Relaxed structures from a DFT study of interstitial H in amorphous In-Sn oxide (In:Sn = 5:1)

They can include metastable forms and reference structures, such as a clean host or a free molecule. Learned potentials proposed many of the starting structures, and made any amorphous part.

A periodic cell (HIn50O95Sn10, charge +1), relaxed in r2SCAN:
156
Lattice="12.693 0 0 0 12.693 0 0 0 12.693" pbc="T T T"
Sn 3.779 0.857 0.125
In 12.004 3.314 0.111
In 0.806 6.831 0.052
In 3.318 4.598 0.28
O 3.032 6.969 0.308
O 11.635 7.783 0.383
In 2.578 10.382 0.583
O 5.772 4.699 0.743
O 8.748 5.445 0.836
O 2.369 12.485 0.966
O 3.965 2.621 1.142
O 9.876 9.86 1.079
O 5.398 0.23 1.2
O 0.553 10.141 1.182
In 0.191 12.406 1.3
O 12.346 1.689 1.371
In 6.099 2.625 1.351
O 7.03 10.349 1.389
Sn 6.947 6.242 1.503
O 8.117 2.362 1.652
O 8.179 7.868 1.9
In 8.767 11.569 1.912
O 11.438 4.179 2.12
In 9.301 3.978 2.22
O 0.936 7.024 2.204
O 2.947 5.004 2.273
O 10.763 12.246 2.386
H 10.717 0.515 2.522
In 3.341 7.014 2.495
O 2.869 9.133 2.454
O 5.521 7.193 2.8
In 9.963 8.656 2.834
O 7.46 5.063 3.075
In 0.686 8.985 3.072
In 12.622 2.556 3.237
In 6.93 9.004 3.154
In 3.616 3.349 3.272
O 10.332 6.62 3.316
O 0.698 12.222 3.349
O 7.595 12.633 3.342
In 5.565 0 3.394
O 5.531 2.196 3.418
In 12.271 5.883 3.38
O 1.997 2.154 3.524
O 8.658 10.156 3.671
O 3.755 11.743 3.687
O 11.538 9.521 3.938
Sn 3.537 9.722 4.286
In 2.303 0.345 4.433
O 8.988 3.529 4.36
O 0.248 4.247 4.423
O 5.517 9.752 4.442
In 11.685 11.824 4.413
O 11.441 1.38 4.451
O 4.768 4.619 4.55
In 6.809 3.528 4.574
In 8.844 5.929 4.657
O 3.5 7.547 4.749
O 1.62 9.956 4.729
O 7.577 7.685 4.806
O 0.313 7.311 4.878
In 5.602 6.652 5.045
In 8.111 11.8 5.201
O 10.066 11.898 5.635
O 5.901 12.097 5.647
In 9.999 2.185 5.688
O 7.163 5.258 5.788
O 3.592 1.651 5.899
In 11.725 8.591 6.031
O 10.03 7.093 6.149
O 2.201 4.816 6.221
O 8.159 1.101 6.286
In 1.902 6.904 6.292
O 12.345 10.842 6.296
In 4.038 3.816 6.379
O 10.924 4.013 6.359
Sn 0.278 4.16 6.423
O 3.617 10.092 6.368
O 1.77 12.518 6.406
O 6.018 2.919 6.492
Sn 5.643 10.198 6.499
O 7.658 10.258 6.68
Sn 1.589 10.533 6.717
O 5.822 8.136 6.787
In 8.257 8.15 6.849
In 5.512 0.96 6.924
O 0.643 2.376 7.27
O 0.992 8.631 7.27
O 12.667 5.818 7.532
In 10.734 11.512 7.544
O 10.506 1.216 7.597
O 4.917 5.467 7.572
O 10.563 9.377 7.62
Sn 2.417 1.302 7.655
In 10.384 5.581 7.688
In 6.869 4.473 7.816
O 8.279 6.111 8.08
Sn 8.553 1.202 8.31
O 3.467 2.924 8.266
O 2.757 6.854 8.311
O 8.516 3.232 8.356
In 4.696 7.642 8.423
O 4.031 0.295 8.481
O 5.506 10.482 8.515
O 6.654 0.701 8.736
O 1.874 10.786 8.72
In 11.973 1.884 8.893
O 8.306 8.692 8.918
O 9.021 11.899 8.854
O 11.237 3.97 9.175
In 3.529 4.871 9.17
In 7.471 10.575 9.207
O 11.722 12.296 9.304
In 1.623 8.489 9.384
O 1.397 0.94 9.451
O 5.719 3.617 9.473
O 10.844 6.697 9.478
O 1.558 4.203 9.646
In 10.495 8.727 9.611
In 3.84 11.114 9.723
In 12.623 5.541 9.796
In 5.224 1.624 9.983
In 7.833 6.946 10.002
O 5.762 6.996 10.049
O 3.668 8.89 9.958
In 9.495 3.657 10.228
O 9.293 1.451 10.302
O 12.636 9.566 10.342
Sn 0.621 11.546 10.257
O 1.15 6.982 10.711
Sn 1.6 2.596 10.783
O 8.063 5.033 10.804
In 10.127 12.227 10.897
O 12.366 2.146 10.99
O 10.029 10.177 11.007
O 3.467 2.038 11.206
O 4.122 5.157 11.165
O 7.059 10.204 11.206
In 6.144 4.475 11.32
O 2.291 11.216 11.264
O 4.809 12.481 11.252
O 9.182 7.714 11.411
In 4.583 7.814 11.711
O 6.467 2.321 11.886
O 12.031 5.306 11.985
O 12.117 11.887 11.999
O 9.951 3.279 12.277
In 8.498 1.768 12.376
O 1.502 3.605 12.533
In 10.246 6.289 12.453
In 11.564 9.772 12.457
O 6.465 7.418 12.611
In 5.91 11.229 12.58
O 8.842 12.463 12.627
In 8.121 9.026 12.653
O 4.399 9.753 12.651

A periodic cell (HIn50O95Sn10, charge +1), relaxed in HSE06:
156
Lattice="12.693 0 0 0 12.693 0 0 0 12.693" pbc="T T T"
In 0.808 6.833 0.031
Sn 3.795 0.858 0.126
In 11.996 3.307 0.112
In 3.316 4.592 0.255
O 3.031 6.968 0.274
O 11.658 7.795 0.327
In 2.566 10.406 0.564
O 5.809 4.708 0.71
O 8.778 5.468 0.851
O 2.369 12.496 0.938
O 3.986 2.623 1.128
O 9.877 9.836 1.087
O 5.381 0.199 1.201
O 0.564 10.157 1.198
In 6.115 2.66 1.348
In 0.198 12.424 1.31
O 12.364 1.703 1.386
O 7.038 10.348 1.38
Sn 6.958 6.248 1.491
O 8.124 2.39 1.655
O 8.173 7.868 1.916
In 8.776 11.552 1.916
O 11.424 4.173 2.133
In 9.298 3.995 2.237
O 3.004 5.022 2.24
O 0.919 7.026 2.197
O 2.877 9.138 2.448
O 10.764 12.24 2.404
In 3.356 7.033 2.458
H 10.712 0.503 2.55
O 5.519 7.189 2.789
In 9.954 8.659 2.857
O 7.448 5.073 3.065
In 0.693 8.983 3.07
In 6.928 9.011 3.151
In 12.612 2.553 3.257
In 3.617 3.362 3.253
O 7.591 12.6 3.347
In 5.574 0.019 3.386
O 5.539 2.215 3.398
In 12.262 5.888 3.387
O 10.33 6.632 3.351
O 0.686 12.278 3.366
O 2.001 2.182 3.547
O 8.653 10.145 3.662
O 3.767 11.771 3.705
O 11.551 9.504 3.937
Sn 3.54 9.742 4.273
In 2.31 0.367 4.44
O 11.395 1.394 4.448
O 8.971 3.572 4.382
O 0.216 4.251 4.436
O 5.512 9.752 4.434
In 11.684 11.838 4.425
In 6.791 3.552 4.573
O 4.741 4.615 4.559
In 8.822 5.936 4.663
O 3.504 7.557 4.734
O 1.631 9.96 4.713
O 7.552 7.681 4.802
O 0.303 7.303 4.898
In 5.59 6.661 5.005
In 8.117 11.804 5.213
O 10.07 11.82 5.643
In 9.996 2.222 5.71
O 5.915 12.102 5.663
O 7.123 5.276 5.785
O 3.59 1.665 5.917
In 11.732 8.6 6.034
O 2.188 4.844 6.221
O 9.995 7.111 6.17
O 8.21 1.093 6.281
In 1.924 6.926 6.264
O 3.622 10.12 6.342
O 12.368 10.858 6.287
In 4.029 3.828 6.387
O 10.921 4.026 6.382
Sn 0.272 4.184 6.433
O 1.791 12.531 6.405
O 6.014 2.91 6.472
Sn 5.639 10.2 6.495
O 7.643 10.228 6.657
Sn 1.6 10.547 6.706
O 5.793 8.135 6.79
In 8.2 8.12 6.844
In 5.491 0.962 6.928
O 0.637 2.402 7.262
O 1.031 8.642 7.252
O 10.52 1.207 7.613
O 4.915 5.431 7.64
O 12.639 5.809 7.56
In 10.754 11.51 7.552
Sn 2.407 1.324 7.656
In 10.377 5.595 7.695
O 10.651 9.387 7.657
In 6.863 4.432 7.816
O 8.26 6.081 8.081
O 3.431 2.958 8.248
Sn 8.56 1.178 8.307
O 8.517 3.201 8.347
O 2.764 6.854 8.295
In 4.705 7.604 8.433
O 4.023 0.323 8.49
O 5.513 10.507 8.506
O 6.659 0.692 8.703
O 1.875 10.8 8.705
O 9.019 11.876 8.845
In 11.982 1.896 8.895
O 8.316 8.676 8.899
O 11.214 3.962 9.194
In 3.464 4.876 9.165
In 7.473 10.55 9.206
O 11.729 12.284 9.32
O 1.383 0.971 9.43
In 1.63 8.473 9.37
O 5.768 3.526 9.472
O 10.817 6.69 9.497
In 10.504 8.72 9.612
O 1.527 4.194 9.669
In 3.829 11.117 9.702
In 12.592 5.525 9.809
O 3.666 8.889 9.942
In 5.242 1.575 9.993
In 7.843 6.925 9.992
O 5.777 7.04 10.073
In 9.47 3.629 10.22
O 9.27 1.422 10.304
O 12.669 9.552 10.341
Sn 0.615 11.514 10.254
O 1.132 6.967 10.687
Sn 1.6 2.585 10.79
O 8.046 5.013 10.793
In 10.13 12.216 10.894
O 12.375 2.146 10.995
O 10.067 10.169 11.001
O 4.129 5.087 11.136
O 3.454 1.997 11.202
O 7.09 10.23 11.216
O 2.291 11.222 11.242
In 6.143 4.419 11.296
O 4.814 12.467 11.254
O 9.151 7.705 11.421
In 4.593 7.846 11.711
O 6.483 2.291 11.916
O 12.026 5.304 12.006
O 12.134 11.872 12.008
O 9.953 3.259 12.255
In 8.516 1.756 12.398
In 10.254 6.308 12.447
O 1.507 3.601 12.527
In 11.565 9.786 12.474
O 6.446 7.458 12.649
O 4.379 9.764 12.647
In 5.901 11.212 12.581
In 8.112 9.018 12.664
O 8.903 12.471 12.652

A periodic cell (In50O95Sn10), relaxed in r2SCAN:
155
Lattice="12.693 0 0 0 12.693 0 0 0 12.693" pbc="T T T"
Sn 3.737 0.847 0.142
In 12.007 3.332 0.115
In 0.805 6.818 0.053
In 3.339 4.621 0.287
O 3.038 6.972 0.31
O 11.637 7.772 0.383
In 2.567 10.411 0.588
O 5.759 4.696 0.745
O 8.727 5.436 0.837
O 9.846 9.794 1.037
O 2.324 12.487 0.974
O 3.941 2.622 1.148
O 0.553 10.104 1.145
O 5.379 0.249 1.211
O 12.559 1.749 1.322
In 6.075 2.607 1.347
O 7.069 10.383 1.405
In 0.043 12.396 1.352
Sn 6.932 6.24 1.52
O 8.089 2.362 1.651
O 8.162 7.855 1.919
In 8.896 11.601 1.935
O 11.42 4.166 2.12
In 9.29 3.961 2.218
O 0.936 7.028 2.209
O 2.956 5.011 2.282
O 10.864 12.095 2.349
In 3.33 7.023 2.505
O 2.872 9.142 2.458
O 5.512 7.192 2.806
In 9.967 8.646 2.818
In 0.682 9.021 3.044
O 7.454 5.054 3.084
In 12.615 2.535 3.223
In 6.945 9.031 3.157
In 3.611 3.35 3.282
O 10.321 6.597 3.3
O 7.599 12.614 3.342
O 5.527 2.191 3.425
In 12.269 5.885 3.387
O 0.741 12.16 3.36
In 5.572 12.685 3.398
O 2.003 2.166 3.581
O 8.682 10.142 3.693
O 3.762 11.739 3.706
O 11.538 9.451 3.943
Sn 3.536 9.718 4.296
In 11.618 11.885 4.312
In 2.288 0.336 4.441
O 8.985 3.499 4.355
O 0.251 4.241 4.406
O 5.519 9.745 4.45
O 11.572 1.409 4.579
In 6.81 3.515 4.581
O 4.77 4.614 4.561
In 8.839 5.93 4.652
O 1.621 9.896 4.748
O 3.505 7.539 4.758
O 7.568 7.683 4.81
O 0.306 7.266 4.907
In 5.6 6.652 5.043
In 8.108 11.795 5.201
O 10.059 11.972 5.626
In 10.009 2.161 5.682
O 5.9 12.095 5.659
O 7.167 5.251 5.79
O 3.604 1.646 5.928
In 11.724 8.598 6.005
O 10.026 7.087 6.142
O 2.203 4.805 6.226
O 8.143 1.11 6.296
In 1.89 6.896 6.301
O 12.333 10.849 6.252
In 4.038 3.807 6.389
O 10.918 4.009 6.351
Sn 0.274 4.146 6.403
O 3.613 10.094 6.377
O 1.784 12.513 6.425
O 6.019 2.92 6.504
Sn 5.639 10.197 6.507
O 7.655 10.258 6.678
Sn 1.566 10.532 6.713
O 5.82 8.136 6.795
In 8.265 8.158 6.843
In 5.518 0.959 6.939
O 0.653 2.382 7.286
O 0.976 8.63 7.281
O 12.671 5.797 7.53
In 10.749 11.529 7.513
O 10.501 1.231 7.609
O 4.917 5.466 7.585
O 10.546 9.389 7.588
Sn 2.421 1.3 7.671
In 10.386 5.576 7.679
In 6.871 4.472 7.821
O 8.279 6.112 8.079
Sn 8.551 1.207 8.315
O 3.476 2.92 8.288
O 2.757 6.861 8.313
O 8.514 3.236 8.372
In 4.697 7.644 8.432
O 4.035 0.293 8.503
O 5.509 10.482 8.523
O 1.87 10.783 8.719
O 6.655 0.7 8.753
O 9.026 11.9 8.839
In 11.978 1.893 8.893
O 8.308 8.697 8.911
O 11.224 3.979 9.176
In 3.521 4.877 9.171
In 7.477 10.58 9.217
O 11.731 12.3 9.284
In 1.618 8.496 9.387
O 1.399 0.948 9.466
O 5.732 3.61 9.479
O 10.848 6.716 9.453
O 1.549 4.208 9.618
In 10.503 8.742 9.584
In 3.843 11.118 9.733
In 12.616 5.546 9.791
In 5.222 1.624 10.004
In 7.84 6.95 9.995
O 3.665 8.894 9.967
O 5.77 7.018 10.06
In 9.496 3.652 10.245
O 9.293 1.45 10.305
O 12.631 9.567 10.333
Sn 0.619 11.552 10.258
O 1.148 6.98 10.712
Sn 1.6 2.623 10.789
O 8.068 5.038 10.809
In 10.132 12.226 10.884
O 12.368 2.173 10.987
O 10.024 10.177 10.981
O 3.454 2.04 11.223
O 4.131 5.156 11.157
O 7.032 10.196 11.207
In 6.151 4.477 11.322
O 2.292 11.22 11.257
O 4.807 12.487 11.271
O 9.17 7.716 11.412
In 4.586 7.846 11.723
O 6.469 2.322 11.885
O 11.995 5.312 11.969
O 12.101 11.884 11.977
O 9.948 3.259 12.294
In 8.497 1.748 12.389
O 1.502 3.716 12.487
In 10.226 6.301 12.471
In 11.55 9.766 12.452
O 6.452 7.423 12.63
In 5.931 11.253 12.606
O 8.826 12.441 12.604
In 8.099 9.026 12.66
O 4.401 9.782 12.667

A periodic cell (In50O95Sn10), relaxed in HSE06:
155
Lattice="12.693 0 0 0 12.693 0 0 0 12.693" pbc="T T T"
In 0.81 6.824 0.031
Sn 3.758 0.851 0.145
In 11.999 3.322 0.119
In 3.338 4.612 0.256
O 3.036 6.97 0.272
O 11.663 7.784 0.319
In 2.552 10.438 0.567
O 5.795 4.704 0.707
O 8.758 5.463 0.85
O 2.327 12.501 0.944
O 9.845 9.76 1.049
O 3.971 2.627 1.133
O 5.369 0.222 1.211
O 0.565 10.12 1.166
O 12.528 1.755 1.349
In 6.098 2.643 1.343
O 7.074 10.382 1.395
In 0.038 12.411 1.369
Sn 6.941 6.247 1.503
O 8.104 2.398 1.657
O 8.151 7.855 1.936
In 8.91 11.577 1.944
O 11.41 4.164 2.133
In 9.291 3.991 2.24
O 3.014 5.031 2.244
O 0.92 7.027 2.203
O 2.882 9.146 2.449
O 10.88 12.043 2.365
In 3.344 7.042 2.465
O 5.505 7.188 2.792
In 9.952 8.641 2.847
In 0.686 9.013 3.038
O 7.435 5.067 3.071
In 12.607 2.531 3.249
In 6.939 9.04 3.152
In 3.615 3.367 3.257
O 10.313 6.597 3.336
O 7.601 12.583 3.347
In 5.586 0.013 3.388
O 5.537 2.212 3.404
In 12.259 5.888 3.399
O 0.724 12.259 3.387
O 2.011 2.2 3.596
O 8.673 10.13 3.682
O 3.777 11.772 3.717
O 11.55 9.405 3.944
Sn 3.539 9.743 4.276
In 11.613 11.925 4.331
In 2.307 0.369 4.45
O 8.964 3.562 4.385
O 0.218 4.244 4.427
O 5.511 9.747 4.44
O 11.488 1.433 4.562
In 6.789 3.546 4.576
O 4.741 4.613 4.569
In 8.815 5.934 4.666
O 3.508 7.552 4.742
O 1.629 9.912 4.72
O 7.542 7.679 4.805
O 0.295 7.245 4.937
In 5.588 6.664 4.998
In 8.113 11.8 5.215
O 10.062 11.862 5.64
In 9.997 2.223 5.718
O 5.915 12.102 5.674
O 7.119 5.273 5.789
O 3.602 1.661 5.942
In 11.733 8.606 6.008
O 2.192 4.838 6.234
O 9.986 7.106 6.166
O 12.358 10.865 6.242
O 8.2 1.102 6.29
In 1.923 6.924 6.268
O 3.616 10.125 6.344
In 4.031 3.822 6.396
O 10.915 4.036 6.379
Sn 0.269 4.18 6.421
O 1.805 12.531 6.423
O 6.016 2.91 6.48
Sn 5.632 10.2 6.501
O 7.638 10.228 6.657
Sn 1.579 10.55 6.697
O 5.788 8.136 6.797
In 8.202 8.126 6.839
In 5.496 0.962 6.942
O 0.645 2.411 7.275
O 1.025 8.643 7.256
In 10.775 11.519 7.525
O 10.518 1.221 7.624
O 12.641 5.793 7.572
O 10.646 9.393 7.634
Sn 2.411 1.325 7.671
O 4.917 5.429 7.657
In 10.378 5.599 7.693
In 6.865 4.429 7.821
O 8.257 6.081 8.082
Sn 8.562 1.176 8.312
O 3.438 2.959 8.264
O 2.765 6.861 8.296
O 8.517 3.2 8.352
In 4.708 7.604 8.442
O 4.027 0.324 8.51
O 5.513 10.506 8.512
O 6.662 0.681 8.717
O 1.871 10.8 8.701
O 9.027 11.873 8.834
In 11.988 1.905 8.897
O 8.317 8.68 8.893
O 11.202 3.968 9.198
In 3.445 4.884 9.163
In 7.477 10.555 9.212
O 11.738 12.287 9.301
O 1.386 0.98 9.441
In 1.626 8.478 9.367
O 5.789 3.507 9.476
O 10.816 6.704 9.486
In 10.514 8.732 9.592
O 1.515 4.193 9.65
In 3.829 11.121 9.708
In 12.584 5.527 9.81
O 3.662 8.892 9.949
In 5.248 1.567 10.017
In 7.847 6.929 9.989
O 5.783 7.062 10.084
In 9.467 3.622 10.23
O 9.269 1.42 10.306
O 12.663 9.549 10.325
Sn 0.61 11.513 10.255
O 1.134 6.964 10.686
Sn 1.601 2.603 10.799
O 8.047 5.015 10.793
In 10.136 12.213 10.883
O 12.376 2.165 10.995
O 10.063 10.166 10.982
O 4.138 5.08 11.121
O 3.446 1.998 11.217
O 7.068 10.227 11.216
O 2.291 11.223 11.234
In 6.148 4.413 11.295
O 4.811 12.47 11.273
O 9.136 7.703 11.424
In 4.594 7.88 11.721
O 6.492 2.287 11.916
O 12.002 5.308 11.997
O 12.117 11.863 11.986
O 9.952 3.249 12.263
In 8.524 1.741 12.417
O 1.513 3.685 12.494
In 10.239 6.316 12.458
In 11.548 9.782 12.478
In 5.919 11.233 12.607
O 8.904 12.457 12.637
O 6.431 7.466 12.666
In 8.093 9.02 12.671
O 4.377 9.793 12.662

A periodic cell (HIn50O95Sn10, charge +1), relaxed in r2SCAN:
156
Lattice="12.693 0 0 0 12.693 0 0 0 12.693" pbc="T T T"
In 0.826 6.751 0.02
O 4.387 9.8 0.022
In 11.995 3.348 0.086
Sn 3.726 0.841 0.178
In 3.37 4.616 0.265
O 3.082 6.952 0.272
O 11.682 7.772 0.387
In 2.538 10.416 0.612
O 5.769 4.716 0.707
O 8.757 5.431 0.869
O 2.308 12.483 1.024
O 3.954 2.628 1.148
O 9.898 9.818 1.077
O 5.373 0.241 1.238
O 12.613 1.759 1.254
O 0.526 10.168 1.278
In 6.098 2.631 1.35
O 7.104 10.394 1.411
In 0.04 12.413 1.388
Sn 6.953 6.253 1.493
O 8.116 2.382 1.69
O 8.184 7.87 1.911
In 8.904 11.603 1.953
O 11.452 4.179 2.083
O 0.954 6.935 2.17
In 9.321 3.97 2.28
O 2.991 5.019 2.26
O 2.861 9.107 2.448
In 3.39 7.017 2.464
O 10.842 12.2 2.468
O 5.535 7.216 2.803
In 9.972 8.605 2.816
O 7.424 5.085 3.077
In 0.714 8.852 3.079
In 0.053 2.491 3.166
In 6.972 9.051 3.158
In 3.659 3.386 3.271
O 10.339 6.573 3.325
In 5.589 0.01 3.419
H 10.713 0.988 3.438
O 5.542 2.216 3.425
In 12.275 5.809 3.36
O 7.618 12.613 3.364
O 0.557 12.621 3.516
O 2.082 2.203 3.634
O 8.735 10.148 3.709
O 3.754 11.761 3.685
O 11 1.722 4.038
O 11.56 9.383 3.958
Sn 3.526 9.746 4.266
In 11.677 11.526 4.319
O 8.919 3.626 4.442
O 0.239 4.169 4.418
O 5.512 9.746 4.43
In 2.343 0.365 4.506
In 6.759 3.591 4.58
O 4.746 4.65 4.592
In 8.814 5.942 4.666
O 3.49 7.568 4.741
O 1.59 10.05 4.658
O 0.354 7.267 4.844
O 7.597 7.725 4.818
In 5.604 6.706 5.035
In 8.161 11.793 5.211
O 5.895 12.095 5.649
O 10.148 12.103 5.568
In 9.88 2.225 5.741
O 7.109 5.317 5.814
O 3.625 1.624 5.97
In 11.737 8.483 6.078
O 10.031 7.059 6.155
O 8.112 1.063 6.339
O 2.213 4.807 6.258
In 1.94 6.897 6.268
O 3.597 10.09 6.338
O 12.323 10.783 6.28
In 4.049 3.798 6.419
O 10.938 3.972 6.36
Sn 0.288 4.149 6.42
O 6.028 2.92 6.499
Sn 5.637 10.199 6.488
O 1.767 12.509 6.461
O 7.661 10.275 6.671
Sn 1.577 10.525 6.705
O 5.809 8.141 6.788
In 8.288 8.177 6.862
In 5.562 0.951 6.956
O 0.646 2.348 7.238
O 0.986 8.615 7.238
O 12.648 5.825 7.49
In 10.739 11.542 7.494
O 10.502 1.229 7.591
O 10.503 9.383 7.573
Sn 2.433 1.294 7.701
O 4.902 5.444 7.658
In 10.359 5.539 7.685
In 6.872 4.466 7.829
O 8.274 6.11 8.097
O 3.467 2.929 8.319
O 8.558 3.223 8.311
O 2.759 6.901 8.293
Sn 8.55 1.185 8.356
O 4.044 0.285 8.527
In 4.723 7.64 8.453
O 5.489 10.458 8.505
O 1.869 10.753 8.721
O 6.669 0.611 8.781
O 9.05 11.88 8.844
In 11.983 1.901 8.881
O 8.273 8.712 8.932
In 3.402 4.921 9.139
O 11.205 3.987 9.165
In 7.448 10.614 9.215
O 11.727 12.293 9.284
O 10.845 6.745 9.414
In 1.624 8.504 9.388
O 1.388 0.944 9.468
O 5.869 3.478 9.463
O 1.466 4.18 9.56
In 10.472 8.76 9.595
In 3.841 11.11 9.748
In 12.581 5.566 9.775
In 5.221 1.576 10.028
In 7.834 6.951 10.016
O 3.676 8.898 9.984
O 5.761 7 10.097
In 9.477 3.648 10.234
O 9.288 1.443 10.313
O 12.628 9.564 10.338
Sn 0.618 11.555 10.26
O 1.177 6.954 10.683
Sn 1.598 2.638 10.791
O 8.064 5.037 10.819
In 10.146 12.223 10.901
O 12.366 2.177 10.974
O 10.02 10.173 11.027
O 4.114 5.016 11.089
O 3.425 1.998 11.241
O 7.033 10.232 11.216
In 6.143 4.431 11.279
O 2.278 11.205 11.276
O 4.792 12.472 11.297
O 9.187 7.716 11.418
In 4.616 7.899 11.739
O 6.481 2.294 11.924
O 11.976 5.322 11.932
O 12.113 11.874 12.001
O 9.947 3.266 12.273
In 8.515 1.757 12.422
O 1.494 3.791 12.455
In 10.234 6.31 12.494
In 11.586 9.762 12.469
O 6.483 7.478 12.637
In 8.147 9.07 12.646
In 5.924 11.255 12.636
O 8.889 12.461 12.643

A periodic cell (HIn50O95Sn10, charge +1), relaxed in HSE06:
156
Lattice="12.693 0 0 0 12.693 0 0 0 12.693" pbc="T T T"
In 0.82 6.787 0.011
O 4.36 9.801 0.007
In 11.987 3.334 0.082
Sn 3.744 0.847 0.168
In 3.349 4.607 0.245
O 3.062 6.958 0.256
O 11.684 7.785 0.324
In 2.526 10.445 0.589
O 5.803 4.719 0.691
O 8.78 5.472 0.864
O 2.309 12.503 0.984
O 3.978 2.631 1.131
O 9.89 9.797 1.078
O 5.357 0.215 1.232
O 12.545 1.762 1.297
In 6.111 2.657 1.343
O 0.541 10.165 1.267
O 7.1 10.394 1.405
In 0.027 12.421 1.405
Sn 6.957 6.261 1.487
O 8.123 2.413 1.678
O 8.168 7.873 1.928
In 8.911 11.59 1.955
O 11.434 4.182 2.103
O 3.029 5.032 2.234
O 0.926 6.958 2.171
In 9.306 4.006 2.268
In 3.402 7.032 2.438
O 2.876 9.113 2.452
O 10.838 12.188 2.49
O 5.531 7.204 2.801
In 9.959 8.613 2.833
O 7.43 5.092 3.065
In 0.727 8.876 3.073
In 0.025 2.55 3.172
In 3.648 3.383 3.249
In 6.968 9.058 3.161
In 5.593 0.023 3.409
O 5.546 2.227 3.402
In 12.26 5.841 3.375
O 10.329 6.593 3.354
O 7.61 12.584 3.366
H 10.738 1.005 3.523
O 0.587 12.525 3.501
O 2.057 2.212 3.611
O 8.726 10.136 3.697
O 3.767 11.783 3.709
O 11.573 9.374 3.948
O 11.084 1.672 4.158
Sn 3.538 9.76 4.263
In 11.675 11.519 4.329
O 8.917 3.636 4.433
O 0.216 4.205 4.433
O 5.514 9.752 4.43
In 2.327 0.378 4.492
In 6.751 3.598 4.571
O 4.727 4.633 4.583
In 8.801 5.946 4.676
O 3.508 7.571 4.741
O 1.614 10.008 4.672
O 7.574 7.712 4.817
O 0.343 7.262 4.877
In 5.597 6.705 5.011
In 8.16 11.802 5.22
O 10.143 11.995 5.596
O 5.911 12.105 5.668
In 9.883 2.279 5.774
O 7.087 5.314 5.802
O 3.605 1.642 5.96
In 11.754 8.496 6.087
In 1.97 6.923 6.249
O 10.006 7.084 6.177
O 8.167 1.073 6.321
O 2.196 4.84 6.25
O 3.612 10.118 6.327
O 12.35 10.778 6.278
In 4.035 3.815 6.41
O 10.928 4.012 6.376
Sn 0.279 4.184 6.432
O 1.778 12.519 6.449
O 6.016 2.912 6.476
Sn 5.641 10.207 6.492
O 7.655 10.249 6.645
Sn 1.594 10.534 6.7
O 5.791 8.147 6.796
In 8.239 8.155 6.852
In 5.522 0.958 6.954
O 0.637 2.387 7.235
O 1.031 8.62 7.236
O 12.62 5.818 7.538
In 10.76 11.521 7.511
O 10.514 1.227 7.603
O 10.589 9.381 7.62
Sn 2.417 1.316 7.684
O 4.909 5.421 7.685
In 10.359 5.568 7.704
In 6.862 4.431 7.824
O 8.259 6.08 8.091
Sn 8.556 1.161 8.341
O 3.431 2.959 8.276
O 8.541 3.193 8.307
O 2.773 6.884 8.29
O 4.03 0.316 8.522
In 4.727 7.608 8.454
O 5.507 10.498 8.503
O 6.666 0.638 8.741
O 1.872 10.77 8.709
O 9.039 11.863 8.834
In 11.988 1.908 8.881
O 8.287 8.692 8.909
In 3.395 4.906 9.148
O 11.19 3.978 9.182
In 7.459 10.579 9.226
O 11.733 12.28 9.295
O 1.376 0.975 9.437
In 1.636 8.487 9.376
O 5.853 3.448 9.469
O 10.816 6.721 9.469
O 1.474 4.182 9.61
In 10.486 8.743 9.602
In 3.832 11.119 9.723
In 12.57 5.544 9.795
In 5.242 1.546 10.033
In 7.839 6.931 9.999
O 3.676 8.9 9.963
O 5.774 7.044 10.105
In 9.455 3.622 10.217
O 9.271 1.419 10.307
O 12.659 9.551 10.334
Sn 0.61 11.519 10.257
O 1.153 6.952 10.671
Sn 1.599 2.613 10.791
O 8.045 5.016 10.793
In 10.15 12.216 10.897
O 12.372 2.171 10.974
O 10.056 10.168 11.009
O 4.125 5.006 11.091
O 3.425 1.973 11.227
O 7.064 10.253 11.232
O 2.28 11.22 11.25
In 6.143 4.397 11.276
O 4.8 12.463 11.292
O 9.143 7.713 11.425
In 4.608 7.908 11.733
O 6.501 2.278 11.935
O 11.993 5.317 11.966
O 12.123 11.861 12.006
O 9.947 3.26 12.246
In 8.534 1.751 12.432
O 1.503 3.719 12.474
In 10.245 6.324 12.455
In 11.576 9.778 12.479
In 5.904 11.232 12.635
O 6.448 7.502 12.672
In 8.124 9.054 12.666
O 8.951 12.477 12.663
